With vdW-DF3-opt1, we obtain for Sc2RhZn (space group P4/mmm) (remark: doubtful) a mean Fermi velocity ⟨vF⟩ of 3.447 10⁵ m/s.
Calculations on MoO6TaV2 (space group R3) (P = 5 GPa) with HSE06 (remark: doubtful) yield a maximum spin magnetic moment on a single atom of 2.441 Bohr magnetons.
Calculations on Cd2SnTe2Se2 (space group P2) (at 6 GPa) with PET-OMat-S (machine-learned potential) (remark: without LO-TO splitting) yield a top zone-centre optical mode of 214 1/cm.
Calculations on Ge4SSe4Sn (space group R3m) with SevenNet-l3i5 (machine-learned potential) yield an average volume per atom of 24.5 Å^3/atom.
With r2SCAN, we obtain for RuB (space group P63/mmc) a density of states within about 0.2 eV of the Fermi energy of 0.237 states/eV per atom, a mean Fermi velocity ⟨vF⟩ of 7.173 10⁵ m/s, a direction-averaged Drude plasma frequency of 5.711 eV, an intraband plasma energy for polarisation parallel to the basal plane of 6.698 eV, a Drude plasma energy ħω_p along the c axis of 2.848 eV and a (ρλ)_avg over directions of 11.12 10⁻¹⁶ Ω m².
Calculations on S2Se4TeZn7 (space group Cm) (sheared by +3.6% between the [001] and [010] axes) with PBEsol yield a theoretical minimum direct band gap of 0.869 eV.
With PBEsol+U, we obtain for YZn2 (space group Imma) a density of states within about 0.4 eV of the Fermi energy of 0.689 states/eV per atom.
With GW (G₀W₀@r2SCAN), we obtain for BrClILi3 (space group Cc) ((100)-plane biaxial strain: -0.75%) a theoretical band-gap energy of 7.01 eV.